Compound	Space group	Theory	Remark	Formation energy [eV/atom]
tetragonal BeCaSnSiP₄	I4̄	r²SCAN	-	-0.33
BaAu2SnTe2Se2	C2	rSCAN	doubtful: it includes the strain energy of another functional's geometry	-0.72
tetragonal SrCdF₄	I4₁/a	PBEsol+D3	doubtful: it includes the strain energy of another functional's geometry	-3.06
rhombohedral Ga₄AlAsSb₄	R3m	HSE06	-	-0.28